DFT results

At the TM level, Al2SbAs (space group #123) shows an atomic volume of 20.4 Å³ per atom.